Calculated properties

Formula  Case  Theory  Ionization potential (IP) [eV]
GaSe  two-dimensional structure  DFT-HSE06  6.39